Simulation summary

compound, case, theory, remark, result
amorphous In-Ga-Zn oxide (In:Ga:Zn = 3:1:1), "In atom (bonded to 6 O; to 5 O without the defect; 3.44 Å from the defect) at interstitial H (charge -1; as a hydroxyl; nearest metals In at 2.6 Å, Zn at 2.8 Å, In at 2.8 Å, In at 2.9 Å and In at 3.0 Å)", r2SCAN meta-GGA, "such values missed their lab check, which had only other elements; a learned potential made the glass; it may ionize in a larger cell; metals trap two of the electrons, and in HSE06 such forms are almost never as stable as charge +1; includes a lasting rearrangement of the glass", ¹¹⁵In NMR quadrupolar coupling parameter C_Q -191 MHz; asymmetry parameter η of the electric field gradient tensor 0.74
amorphous In2O3, "In atom (bonded to 6 O; 3.21 Å from the defect) at an O vacancy holding two H (charge 0; as two H on metals; the missing O was bonded to 3 In; nearest metals In at 2.2 Å, In at 2.3 Å, In at 2.4 Å, In at 3.2 Å and In at 3.2 Å)", r2SCAN meta-GGA, "such values missed their lab check, which had only other elements; a learned potential made the glass", ¹¹⁵In NMR quadrupolar coupling parameter C_Q 117 MHz; asymmetry parameter η of the electric field gradient tensor 0.06
amorphous In-Ga-Zn-O (In:Ga:Zn = 2:1:2), "In atom (bonded to 6 O; 2.57 Å from the defect) at interstitial H (charge -1; as a hydroxyl; nearest metals In at 2.6 Å, In at 2.6 Å, Zn at 2.8 Å, In at 2.9 Å and Zn at 3.1 Å)", r2SCAN meta-GGA, "such values missed their lab check, which had only other elements; a learned potential made the glass; it may ionize in a larger cell; metals trap two of the electrons, and in HSE06 such forms are almost never as stable as charge +1", ¹¹⁵In NMR quadrupolar coupling parameter C_Q -194 MHz; asymmetry parameter η of the electric field gradient tensor 0.66
amorphous In-Ga-Zn-O (In:Ga:Zn = 10:1:1), "In atom (with a share of the trapped electrons; neighbours O at 2.06, 2.14, 2.15 and 2.45 Å; nearest metal In at 2.85 Å; 2.05 Å from the defect) at an O vacancy (charge 0; the missing O was bonded to 3 In and 1 Zn; nearest metals In at 2.1 Å, In at 2.1 Å, Zn at 2.6 Å, In at 2.9 Å and Zn at 3.7 Å)", LAK on r2SCAN geometries, "such values missed their lab check, which had only other elements; a learned potential made the glass; the sign means little, as η is near 1", ¹¹⁵In NMR quadrupolar coupling parameter C_Q 173 MHz; asymmetry parameter η of the electric field gradient tensor 0.91
amorphous In-Ga-Zn oxide (In:Ga:Zn = 4:1:1), "In atom (bonded to 5 O at 2.10 to 2.21 Å), defect-free, quenched sample 5", r2SCAN meta-GGA, "such values missed their lab check, which had only other elements; a learned potential made the glass", ¹¹⁵In NMR quadrupolar coupling parameter C_Q 166 MHz; asymmetry parameter η of the electric field gradient tensor 0.49
amorphous ternary oxide containing indium and zinc in a mole ratio of 5 to 1, "In atom (bonded to 6 O; 3.13 Å from the defect) at interstitial H (charge -1; as a hydroxyl; nearest metals Zn at 2.2 Å, In at 2.4 Å, In at 2.5 Å, In at 2.7 Å and In at 3.1 Å)", LAK on r2SCAN geometries, "such values missed their lab check, which had only other elements; a learned potential made the glass; the structure isn't a minimum in HSE06; it may ionize in a larger cell; metals trap two of the electrons, and in HSE06 such forms are almost never as stable as charge +1; includes a lasting rearrangement of the glass", ¹¹⁵In NMR quadrupolar coupling parameter C_Q -235 MHz
amorphous ternary oxide containing indium and zinc in a mole ratio of 2 to 1, "In atom (bonded to 6 O at 2.13 to 2.32 Å), defect-free, quenched sample 6", r2SCAN meta-GGA, "such values missed their lab check, which had only other elements; a learned potential made the glass", ¹¹⁵In NMR quadrupolar coupling parameter C_Q -174 MHz; asymmetry parameter η of the electric field gradient tensor 0.32
amorphous In-Ga oxide (In:Ga = 1:2), "In atom (bonded to 6 O; 3.28 Å from the defect) at an O vacancy holding two H (charge +2; as one H on metal and a hydroxyl; the missing O was bonded to 3 Ga; nearest metals Ga at 2.0 Å, Ga at 2.1 Å, Ga at 2.3 Å, Ga at 2.8 Å and Ga at 3.1 Å)", r2SCAN meta-GGA, "such values missed their lab check, which had only other elements; a learned potential made the glass", ¹¹⁵In NMR quadrupolar coupling parameter C_Q 257 MHz; asymmetry parameter η of the electric field gradient tensor 0.70
amorphous In-Ga oxide (In:Ga = 3:1), "In atom (bonded to 6 O at 2.08 to 2.60 Å), defect-free, quenched sample 5", r2SCAN meta-GGA, "such values missed their lab check, which had only other elements; a learned potential made the glass", ¹¹⁵In NMR quadrupolar coupling parameter C_Q -216 MHz; asymmetry parameter η of the electric field gradient tensor 0.28
"InGaZnO4 (amorphous, low density, 5.24 g/cm³)", "In atom (bonded to 6 O; 2.83 Å from the defect) at interstitial H (charge +1; as a hydroxyl; nearest metals Ga at 2.4 Å, Ga at 2.6 Å, In at 2.8 Å, In at 3.1 Å and Zn at 3.3 Å)", r2SCAN meta-GGA, "such values missed their lab check, which had only other elements; a learned potential made the glass; includes a lasting rearrangement of the glass", ¹¹⁵In NMR quadrupolar coupling parameter C_Q 268 MHz; asymmetry parameter η of the electric field gradient tensor 0.70
amorphous ternary oxide containing indium and gallium in a mole ratio of 2 to 1, "In atom (neighbours O at 2.12, 2.18, 2.19, 2.24 and 2.37 Å; H at 1.79 Å; nearest metal In at 3.20 Å; 1.79 Å from the defect) at an O vacancy holding one H (charge -1; as H on metal; the missing O was bonded to 2 In and 1 Ga; nearest metals Ga at 1.6 Å, In at 1.9 Å, In at 2.4 Å, In at 3.1 Å and Ga at 3.1 Å)", LAK on r2SCAN geometries, "such values missed their lab check, which had only other elements; a learned potential made the glass; metals trap two of the electrons, and in HSE06 such forms are almost never as stable as charge +1", ¹¹⁵In NMR quadrupolar coupling parameter C_Q -244 MHz; asymmetry parameter η of the electric field gradient tensor 0.41
amorphous In-Zn oxide (In:Zn = 1:2), "In atom (bonded to 6 O; 2.84 Å from the defect) at an O vacancy holding two H (charge 0; as two H on metals; the missing O was bonded to 1 In and 3 Zn; nearest metals Zn at 1.8 Å, In at 1.8 Å, Zn at 2.2 Å, Zn at 2.7 Å and In at 3.2 Å)", r2SCAN meta-GGA, "such values missed their lab check, which had only other elements; a learned potential made the glass", ¹¹⁵In NMR quadrupolar coupling parameter C_Q 232 MHz; asymmetry parameter η of the electric field gradient tensor 0.49
amorphous In-Ga-Zn-O (In:Ga:Zn = 2:3:1), "In atom (neighbours O at 2.10, 2.13, 2.13 and 2.16 Å; H at 1.89 Å; nearest metal In at 3.25 Å; 1.89 Å from the defect) at an O vacancy holding one H (charge -1; as H on metal; the missing O was bonded to 3 In; nearest metals In at 1.8 Å, In at 2.3 Å, In at 2.5 Å, Zn at 2.9 Å and Ga at 3.0 Å)", HSE06 on r2SCAN geometries, "such values missed their lab check, which had only other elements; a learned potential made the glass; metals trap two of the electrons, and in HSE06 such forms are almost never as stable as charge +1", ¹¹⁵In NMR quadrupolar coupling parameter C_Q 198 MHz; asymmetry parameter η of the electric field gradient tensor 0.45
amorphous In-Ga-Zn oxide (In:Ga:Zn = 3:2:1), "In atom (neighbours O at 2.04, 2.10, 2.10, 2.12, 2.37 and 2.50 Å; nearest metal Zn at 3.05 Å; 2.33 Å from the defect) at interstitial H (charge +1; as a hydroxyl; nearest metals In at 2.3 Å, In at 2.5 Å, In at 2.6 Å, Zn at 2.7 Å and In at 2.8 Å)", HSE06 on r2SCAN geometries, "such values missed their lab check, which had only other elements; a learned potential made the glass", ¹¹⁵In NMR quadrupolar coupling parameter C_Q -240 MHz; asymmetry parameter η of the electric field gradient tensor 0.89
amorphous In-Ga-Zn-O (In:Ga:Zn = 1:4:1), "In atom (bonded to 6 O; 2.58 Å from the defect) at an O vacancy holding two H (charge +2; as one H on metal and a hydroxyl; the missing O was bonded to 3 Ga; nearest metals Ga at 1.5 Å, Zn at 2.9 Å, Ga at 3.0 Å, Ga at 3.0 Å and Ga at 3.0 Å)", HSE06 on r2SCAN geometries, "such values missed their lab check, which had only other elements; a learned potential made the glass; includes a lasting rearrangement of the glass; the sign means little, as η is near 1", ¹¹⁵In NMR quadrupolar coupling parameter C_Q -170 MHz
amorphous In-Ga-Zn oxide (In:Ga:Zn = 1:1:2), "In atom (bonded to 6 O at 2.11 to 2.32 Å), defect-free, quenched sample 7", r2SCAN meta-GGA, "such values missed their lab check, which had only other elements; a learned potential made the glass", ¹¹⁵In NMR quadrupolar coupling parameter C_Q 197 MHz; asymmetry parameter η of the electric field gradient tensor 0.25